AgAu₂Sb in #123
functional: DFT-HSE06
theoretical energy gap: 0.00 eV

Ag₅Co₄Nb in #123
functional: OFR2
theoretical energy gap: 0.00 eV

Pb₄MgSSe₄ in #87, under biaxial strain of -0.5% in the (001) plane
functional: DFT-HSE06
theoretical energy gap: 1.32 eV

InGa6P7 in R3
functional: HISS
theoretical energy gap: 2.58 eV

Mg3La3Pt2Pd in P-62m, +1% biaxial strain in the (0001) plane
functional: SCAN
theoretical energy gap: 0.00 eV

alpha-TeO₂, uniaxial [001] strain of -2%
functional: DD-r²SCANH
theoretical energy gap: 4.62 eV
experimental value: unstrained TeO2 (P41212): optical gap 3.5 eV

Ca₄SSe₃ in #166
functional: DFT-HSE06
theoretical energy gap: 3.05 eV

ZnCdMg₂Te₄ in #121
functional: DFT-HSE06
theoretical energy gap: 2.42 eV

Ni₄PtFe₃ in #12, under biaxial strain of -1.5% in the (010) plane
functional: DFT-HSE06
theoretical energy gap: 0.00 eV

Hg₂Cd₂SeTe₃ in #156
functional: DFT-PBEsol
theoretical energy gap: 0.00 eV

Zr₅Se₆Te₄ in #164, under biaxial strain of -0.5% in the (0001) plane
functional: HSE12s+SOC
theoretical energy gap: 0.00 eV

RbSiTe₂ in #140
functional: optB86b-vdW
theoretical energy gap: 0.00 eV

C10H6Cl2N2S2 in P-1, at 2 GPa
functional: HSE06+D3
theoretical energy gap: 3.21 eV

Cu₂Ni₅Ti in #139, under biaxial strain of -1.6% in the (001) plane
functional: HSE12
theoretical energy gap: 0.00 eV

Sr₂Ca₂SiGe in #115, pressure: 3 GPa
functional: DFT-HSE06
theoretical energy gap: 0.76 eV

Cu₂KCsC₄ in #123, under biaxial strain of +1% in the (001) plane
functional: optB88-vdW
theoretical energy gap: 2.03 eV